Within DFT-HSE06, a sheet of HfS2 is found to have an E_vac − E_CBM of 4.87 eV.

An ultrathin sheet of ordered W0.5Mo0.5Te2 was studied in DFT-r2SCAN, where its E_vac − E_CBM equals 3.64 eV.

Within HSE06@PBE, an ultrathin sheet of tungsten(IV) sulfide (in-plane εxx = εyy = +2%) is found to have an E_vac − E_CBM of 3.94 eV.

An ultrathin sheet of Ge2BiSb3Te8 was studied in PW91 (remark: doubtful), where its E_vac − E_CBM equals 4.30 eV.

An ultrathin sheet of Al4TeSeS2 was studied in LAK (remark: doubtful), where its E_vac − E_CBM equals 3.61 eV.

A sheet of GeSb2S4 was studied in DFT-PBEsol (remark: doubtful), where its E_vac − E_CBM equals 4.97 eV.

A sheet of SnSb2Te4 was studied in DFT-PBE, where its E_vac − E_CBM equals 4.32 eV.

An ultrathin sheet of ordered W0.5Mo0.5O3 was studied in DFT (LDA) (remark: doubtful), where its E_vac − E_CBM equals 8.36 eV.

An ultrathin sheet of hafnium titanium sulfide Hf2TiS6 was studied in TPSS, where its E_vac − E_CBM equals 5.55 eV.

A sheet of GeSb2Te4 (+1% uniaxial strain along a shortest lattice vector) was studied in rSCAN (remark: doubtful), where its E_vac − E_CBM equals 4.31 eV.

An ultrathin sheet of manganous bromide (fixed MnCl2 cell) was studied in DFT-r2SCAN, where its E_vac − E_CBM equals 3.96 eV.

Within DFT (LDA), an ultrathin sheet of bismuth indium bromide BiInBr6 (in-plane εxx = εyy = +1.2%) is found to have an E_vac − E_CBM of 4.25 eV.

Within PBE+D3(BJ), a sheet of MgZnPI (+3% uniaxial strain in its plane, at right angles to a shortest lattice vector, other dimensions held) (remark: doubtful) is found to have an E_vac − E_CBM of 2.23 eV.

An ultrathin sheet of dibismuth triselenide (in-plane εxx = εyy = +3.2%) was studied in DFT-PBEsol, where its E_vac − E_CBM equals 4.80 eV.

An ultrathin sheet of copper aluminium ditelluride (uniaxial strain εyy = +6%, y in-plane and ⊥ shortest lattice vector) was studied in PW91, where its E_vac − E_CBM equals 4.21 eV.

Within DFT-PBE, an ultrathin sheet of GaGe2SbS5 (fixed ScGe2SbS5 cell) (remark: doubtful) is found to have an E_vac − E_CBM of 4.64 eV.

An ultrathin sheet of SnAsSe (fixed GeAsSe cell) was studied in r2SCAN+rVV10, where its E_vac − E_CBM equals 3.60 eV.

Within BLYP, a sheet of SnS is found to have an E_vac − E_CBM of 2.81 eV.

An ultrathin sheet of GaNbS2Se2 was studied in DFT-r2SCAN (remark: doubtful), where its E_vac − E_CBM equals 5.36 eV.

Within AM05, a sheet of GaSe (-1.2% biaxial strain in its plane) is found to have an E_vac − E_CBM of 3.49 eV.

Within DFT-PBEsol, an ultrathin sheet of Sn2SbPCl2 (remark: doubtful) is found to have an E_vac − E_CBM of 4.33 eV.

Within DFT-PBEsol, an ultrathin sheet of GeBi2Te4 is found to have an E_vac − E_CBM of 4.23 eV.

Within PBEsol+D3, an ultrathin sheet of As4P3I3 (in-plane εxx = εyy = +4%) (remark: doubtful) is found to have an E_vac − E_CBM of 5.23 eV.

Within DFT (LDA), a sheet of Al6Se5S is found to have an E_vac − E_CBM of 3.98 eV.